At the DFT-PBEsol level, ordered YSc0.5In0.5N2 (C2) shows an electron band mass of 0.24 mₑ.

According to DFT-PBEsol, ordered NiGe0.5Si0.5 (Pmc21) (remark: doubtful: the k-mesh, or the interpolation on it, may be too coarse) has a mean density of states in a window of roughly ±0.2 eV centred on E_F of 0.279 states/eV per atom.

According to r2SCAN+D3(BJ), CSe2 (P42/mnm) (remark: doubtful) has a harmonic average of the effective mass of holes over crystal directions of 1.782 mₑ.

According to MACE-MPA-0 (machine-learned potential), HfZr2CrC4 (P-1) (P-1 ordered phase) has an incompressibility of 207 GPa.